Simulation summary

1. Ti2Rh (space group I4/mmm), Lu substituting for Rh, 1 in 9: AM05 (remark: doubtful: it includes the strain energy of another functional's geometry) ΔE_sub 3.6 eV
2. SrTcO3, (110) film, about 10 Å thick (on the ordered crystal's own axes), with Se for the outermost O: LDA E_vac − E_CBM 4.5 eV
3. La2BiTe (space group #141), neutral lanthanum self-interstitial, simulation box of 32 atoms: rMS-RPBEl average DOS within approximately ±0.4 eV of the Fermi level 0.586 states/eV per atom
4. CaNiGa4 (space group #51), (001)-oriented surface, thickness t = 20.5 Å: BEEF-vdW average DOS within approximately ±0.2 eV of the Fermi level 0.308 states/eV per atom
5. ZrTiPd (space group #123), neutral titanium-site vacancy, simulation box of 54 atoms: r2SCAN+SOC average DOS within approximately ±0.4 eV of the Fermi level 0.798 states/eV per atom
6. CsBrF6 (space group #166): r2SCAN (remark: doubtful) effective mass of electrons 2.82 m_e
7. L10 NbIr, tungsten atom occupying a niobium lattice site, 12.5% W doping: r2SCAN average DOS within approximately ±0.4 eV of the Fermi level 0.659 states/eV per atom
8. CaAu2Si2 (space group #139), (100)-oriented surface, thickness t = 8.6 Å: HSE12+SOC electron work function 4.3 eV
9. CdSbO2F (space group #11): LDA computed Eg 2.0 eV
10. MgSc5Zn4 (space group #123), (101)-oriented surface, thickness t = 9.7 Å: HSE06 electron work function 3.6 eV
11. AuAgSn2 (space group P21/m): r2SCAN+SOC average DOS within approximately ±0.2 eV of the Fermi level 0.406 states/eV per atom
12. Mg3Zn5S3O2SeTe2 (space group #25): LDA average DOS within approximately ±0.4 eV of the Fermi level 0.081 states/eV per atom
13. La4SnSbSe2 (space group #10), neutral lanthanum-site vacancy (next to 1 Sb, 3 Se and 2 Sn), simulation box of 32 atoms: LDA average DOS within approximately ±0.4 eV of the Fermi level 0.386 states/eV per atom
14. YZn6Ga2 (space group #123), calcium atom occupying an yttrium lattice site, site fraction 1/4: r2SCAN+SOC average DOS within approximately ±0.4 eV of the Fermi level 0.220 states/eV per atom
15. Lu2Au2In (space group #127), (100)-oriented surface, thickness t = 11.6 Å: HISS average DOS within approximately ±0.2 eV of the Fermi level 0.593 states/eV per atom
16. BaSrNiMoO6 (space group F-43m), Co substituting for Ni, 1 in 4: PBEsol unit-cell edge length a 7.904 Å, mean distance between the dopant and its 6 nearest neighbours 2.029 Å, lattice volume change on a per-atom basis 0.156 %